formula	case	functional	remark	result
vacant O site with sulfur introduced, located close to where amorphous Al2O3 meets the (001) face of bixbyite In2O3	0.1 Å from interface 1 on the amorphous Al2O3 side	HISS	one site in one model; the same calculation in HSE06 missed its lab check	transition level above valence band of bixbyite In2O3 (+2/0) 2.44 eV
a Ga vacancy near the interface of Al2O3 on GaN(0001)	3.4 Å into the GaN from interface 1, the Ga face, (0001), of GaN against Al2O3, at a site bonded to 4 N	hybrid DFT (HSE06)	one site in one model; shallow levels aren't counted; the defect moves or rebonds away from this site; includes a wider rearrangement of the stack	stable charge with the Fermi level at the VBM of GaN 4 e; stable charge with the Fermi level at the CBM of GaN -3 e